Compound & System & Functional & Remark & Result \\
\hline
amorphous SiO2 bearing 4.1 OH groups per square nanometer & W atom (in C8H18N2W; bonded to 2 N, and to 2 O of the surface) of the adsorbed product of the step O-H* + O-W(NtBu)2(NMe2)* → (O)2W(NtBu)2* + HNMe2 (earlier: W(NtBu)2(NMe2)2 binds at O-H and loses NMe2 as HNMe2), θ = 0.69 nm⁻² & r²SCAN ΔSCF on r²SCAN+rVV10 geometries & not checked against measurements; one small patch, and a learned potential made the glass; the surface is metastable, as it has a lower form; the product may have lower forms; less sure for a transition metal in a compound & core-level W 4f7/2 binding-energy shift (relative to W bonded to 4 N in gaseous W(NtBu)2(NMe2)2) 1.45 eV; initial-state part of the W 4f7/2 shift (relative to W bonded to 4 N in gaseous W(NtBu)2(NMe2)2) 1.82 eV; final-state (screening) part of the W 4f7/2 shift (relative to W bonded to 4 N in gaseous W(NtBu)2(NMe2)2) -0.37 eV \\
InGaZnO4 in a low-density amorphous state at 5.24 g/cm³ & O atom (bonded to 3 In; to 4 In without the defect; 3.73 Å from the defect) at interstitial H (charge -1; as a hydroxyl; nearest metals Zn at 2.4 Å, Zn at 2.4 Å, Ga at 2.6 Å, In at 2.9 Å and In at 3.5 Å) & r2SCAN & not checked against measurements; a learned potential made the glass; it may ionize in a larger cell; metals trap two of the electrons, and in HSE06 such forms are almost never as stable as charge +1; without the cell's charged background, about 0.2 eV higher per unit of positive charge; with the core hole its sign may differ & initial-state O 1s binding-energy shift (relative to its element's mean in the defect-free film) -0.82 eV; initial-state O 1s binding-energy shift (relative to the same atom without the defect) -0.82 eV \\